Calculated properties

Within HSE06 at r²SCAN's lattice, Be substituting for Si in 4H-carborundum (4H polytype, charge -1, Cs symmetry, local vibrational mode: the 2nd highest of 3, mainly a stretch of C-Be, in a phonon gap) (remark: its lab check passed, but had no case like this) is found to have a wave number within the harmonic approximation of 722 cm^-1. Within DFT-r2SCAN, the H–vacancy complex (Hᵢ–V_Ti) in antiferrodistortive strontium titanium trioxide (charge -3, C1 but nearly Cs symmetry, local vibrational mode: the only one, mainly a stretch of O-H) (remark: the perfect host has unstable modes in r2SCAN) is found to have a wave number within the harmonic approximation of 3612 cm^-1, a harmonic frequency with the defect's H replaced by D of 2630 cm^-1 and a harmonic wavenumber after ¹⁶O → ¹⁸O isotopic substitution of one oxygen atom 0.97 Å from the defect's hydrogen of 3600 cm^-1. Within r²SCAN on HSE06 geometries, the vacancy–Zr complex (V_In–Zr_In) in cubic diindium trioxide (charge -1, spin 1/2, on the In site with 6 O at a mean 2.18 Å and the In site with 6 O at a mean 2.19 Å, about C1 symmetry, nucleus: O with 4 In at 2.16 to 2.22 Å, 2.66 Å from the atom with the most spin) (remark: this charge is never the stable one; in a test radical the isotropic part was over 25% off the all-electron value) is found to have a ¹⁷O Fermi contact term of -8.47 MHz and a ¹⁷O dipolar hyperfine coupling T (A∥ = a_iso + 2T) of -13.1 MHz. Within DFT-PBEsol, the band of the Mo-O stretch of O bonded to Mo (one mode per cell) at the reacting site after the step O-H* + O-MoO2Cl* → (O)2MoO2* + HCl (earlier: MoO2Cl2 binds at O-H and loses Cl as HCl) on Si(100)-(2×1), with one OH and one H on each dimer, and every OH on the same side of the row (1.2 nm² cell) (remark: the product may have lower forms) is found to have a wave number (harmonic) of 1000 cm^-1. The V_C–B complex in NbC (columbium carbide) (space group Fm3̄m) (relative to the defect-free crystal, B adjacent to 6 Nb, B₂H₆ as B source and H₂ as by-product, pure C as reservoir for the removed C) was studied in RPBE on rescaled r²SCAN geometries (remark: not checked against measurements; the defect's cell may have distorted, which slightly raises its energy), where its solution energy E_sol excluding zero-point energy equals 0.29 eV and its energy of solution corrected for zero-point vibrations using r2SCAN frequencies equals -0.02 eV. Mo₅Si₃ (pentamolybdenum trisilicide) (space group I4/mcm) (W₅Si₃ prototype, fully relaxed shear in the (010)[001] slip system) was studied in DFT-r2SCAN (remark: not checked against measurements), where its critical engineering shear strain at the stress peak equals 24.5 %. Within r²SCAN+rVV10, the removal of one surface atom as ZrBr4(g) on initially bare ZrN(100), after adsorbing 9.5 Br per nm² (0.84 nm² cell) (remark: not checked against measurements; an upper bound) is found to have an energy required for removal at the least strongly held site found, any ligands being taken from the surface of 3.01 eV. A surface Hf atom (bonded to 6 O; 0.8 Å below the adsorbate-free surface's top heavy atom) beside intact adsorbed iPrOH on clean monoclinic HfO₂(001) surface (surface concentration Γ = 0.95 nm⁻²) was studied in r²SCAN ΔSCF on r²SCAN+rVV10 geometries (remark: its lab check passed, but had no case like this; the surface is metastable, as it has a lower form; at best metastable, as a reacted form is lower; a bond of the surface opens; less sure for a transition metal in a compound), where its Hf 4f7/2 chemical shift referenced to the substrate's own Hf 4f7/2 line equals -0.19 eV, its initial-state Hf 4f7/2 chemical shift referenced to the substrate signal equals -0.34 eV and its core-hole screening contribution to the Hf 4f7/2 BE shift relative to the substrate signal equals 0.15 eV.